First-principles data

r2SCAN+rVV10 run on Rb3Y2ZrS6 in C2/m finished: real relative permittivity (n² − k²) at 633 nm = 4.7, imaginary relative permittivity (2nk) at 633 nm = 0.48
DFT-r2SCAN run on rhombohedral MnCo in R-3m finished: real relative permittivity (n² − k²) at 633 nm = -5.1, imaginary relative permittivity (2nk) at 633 nm = 22
r2SCAN+rVV10 run on GeTe in P3m1 finished: real relative permittivity (n² − k²) at 633 nm = 15, imaginary relative permittivity (2nk) at 633 nm = 5.8
DFT-r2SCAN run on monoclinic Mg₂NiSn₂ in C2/m finished: real relative permittivity (n² − k²) at 633 nm = 3.8, imaginary relative permittivity (2nk) at 633 nm = 20